Simulation summary

With rev-vdW-DF2, we obtain for adsorbed Si2H6 on Si-terminated C54-TiSi2(111) (remark: some starts fell apart, so it may be short-lived) a d(Si_ads–Ti_surf), shortest of 2.79 Å, a shortest bond from adsorbate Si to surface Si of 2.91 Å, a d(H_ads–Si_surf), shortest of 1.81 Å, a d(H_ads–Ti_surf), shortest of 1.85 Å, a largest Si-H bond length inside the adsorbate of 1.81 Å and an adsorbate Si–Si bond length of 2.36 Å.